Calculated properties

Task: estimate the G₀W₀@r2SCAN + r2SCAN relaxation energies result for tin at the barium position in rhombohedral BaTiO3 [No. 160] (remark: the host's gap is unsure; not converged with the cell's size; not checked against measurements).
Answer: E(+2/0) - E_VBM 1.53 eV

Q: What does HISS give for the complex formed by a vacant oxygen site and nitrogen at the oxygen position in monoclinic Ga2O3 (3-fold Ga-coordinated O site (mean distance 1.91 Å) and 4-fold Ga-coordinated O site (mean distance 2.01 Å), total magnetic moment 1 μB for q = 0 and 0 μB for q = -1, metastable configuration for q = -1) (remark: one charge is never the lowest (negative U); this method missed its lab check)?
A: The E(0/-1) - E_VBM is 4.11 eV and the E_CBM - E(0/-1) is 1.28 eV.

Q: What does HSE give for sodium at the aluminum position in aluminum nitride AlN (N↑ − N↓ equivalent to 1 μB at q = -1 and 0 μB at q = -2)?
A: The E(-1/-2) - E_VBM is 1.83 eV and the E_CBM - E(-1/-2) is 3.76 eV.

Q: What does r²SCAN give for the complex formed by tantalum at the hafnium position and barium at the hafnium position in monoclinic HfO2 [No. 14] (N↑ − N↓ equivalent to 1 μB at q = -2 and 2 μB at q = -3) (remark: the spin is unsure; the pair isn't bound at some charges; one charge would lose its carrier to a band; this method missed its lab check)?
A: The E(-2/-3) - E_VBM is 4.77 eV and the E_CBM - E(-2/-3) is -0.19 eV.

Q: What does r²SCAN give for interstitial W in alpha-Al2O3 [R-3c] (net spin 0 μB at charge 0 and 1 μB at charge -1) (remark: one charge is never the lowest (negative U); this method missed its lab check)?
A: The E(0/-1) - E_VBM is 6.55 eV and the E_CBM - E(0/-1) is 0.60 eV.

Task: estimate the HSE result for Ni on Cd's site in Mg3CdTe4 [P-43m] (an ordered alloy) (remark: spin-orbit coupling matters here, and is left out; less sure for a partly filled d or f shell; the host's gap may be too narrow; this method missed its lab check).
Answer: E(0/-1) - E_VBM 1.66 eV and E_CBM - E(0/-1) 1.10 eV

Task: estimate the DD-PBE0 on r2SCAN geometries result for an extra Ti atom in amorphous Si3N4 (mean over cells' lowest sites) (remark: not checked against measurements; a learned potential made the glass; the guest binds to a flaw of the glass in some cells).
Answer: E(+4/+3) - E_VBM 0.22 eV and E(+1/0) - E_VBM 2.81 eV

Task: estimate the HSE result for the complex formed by chlorine at the oxygen position and carbon at the oxygen position in monoclinic ZrO2 (lowest formation energy configuration for each q) (remark: not checked against measurements).
Answer: E(-1/-2) - E_VBM 5.21 eV, ∂(ε(-1/-2) − E_VBM)/∂P -43 meV/GPa and d(EC − ET)/dp, -1/-2 level 39 meV/GPa